First-principles data

1. MgCa$_{5}$ (C2/m, monoclinic): r2SCAN+SOC volume per atom 39.3 A^3/atom
2. Ag$_{2}$CuAu$_{9}$ (Cmmm, orthorhombic): PBEsol volume per atom 16.5 A^3/atom
3. SnCoMnHf (F-43m, cubic): LDA volume per atom 14.2 A^3/atom
4. ordered WSe$_{1.25}$Te$_{0.75}$ (P3m1, trigonal): LDA volume per atom 21.1 A^3/atom
5. Sc$_{2}$BC$_{2}$ (I4/mmm, tetragonal), under biaxial strain of +0.75% in the (001) plane: PBEsol (remark: without LO-TO splitting) maximum zone-center phonon frequency (no LO-TO splitting) 1325 cm⁻¹
6. KAg3ZnC6N6 (P312), on the lattice of KAg3CdC6N6: evGW0@r2SCAN calculated band gap E$_{g}$ 5.49 eV
7. ordered Li$_{0.5}$Na$_{0.5}$BiS$_{2}$ (P2/m, monoclinic), at the lattice parameters of LiNaBi$_{2}$Se$_{4}$: PBEsol isotropic shear modulus μ (Hill approximation) 16.14 GPa, VRH Young's modulus 39.81 GPa, ν (Hill average) 0.234, polycrystalline longitudinal elastic wave velocity v$_{l}$ 3.114 km/s, aggregate shear-wave velocity V$_{S}$ 1.836 km/s
8. Co$_{3}$Ru$_{2}$Mn (C2/m, monoclinic), at the lattice parameters of MnFe$_{2}$Co$_{3}$: HISS electronic density of states near the Fermi level (within about 0.2 eV) 0.275 states/eV per atom, spin polarization near the Fermi level -9.45 %, highest spin magnetic moment among all atomic sites 3.535 μ_B
9. Fe4MnGa5 (P4/mmm): PBEsol calculated band gap E$_{g}$ 0.00 eV
10. Au$_{5}$Ti$_{3}$ (P4/mmm, tetragonal): PET-OMat-S (machine-learned potential) wavenumber of the lowest-lying optical phonon at the Brillouin zone centre (negative if imaginary) 41.40 cm⁻¹
11. V$_{2}$TiS$_{6}$ (P-31m, trigonal): rev-vdW-DF2 net magnetization 0.12 Bohr magnetons per atom
12. Ta$_{3}$Ba$_{4}$NaO$_{12}$ (Im-3m, cubic), +1.5% shear deformation between [110] and [001]: HSEsol+SOC (remark: doubtful: the result may have an error that comes from the set-up or the analysis) harmonic average of the effective mass of holes over crystal directions 0.939 m₀
13. Pb2SnS3 (Pmmn), +0.5% biaxial strain in the (001) plane: HSE06 calculated band gap E$_{g}$ 1.21 eV
14. NbTiVS$_{6}$ (Cm, monoclinic), uniaxial [010] strain of -0.75%: rev-vdW-DF2 calculated band gap E$_{g}$ 0.00 eV
15. C18H8S4 (P21/c): r2SCAN+D3(BJ) harmonic average of the effective mass of holes over crystal directions 1.350 m₀
16. RuPt$_{9}$Mg$_{2}$ (P4/mmm, tetragonal): r2SCAN+rVV10 calculated band gap E$_{g}$ 0.00 eV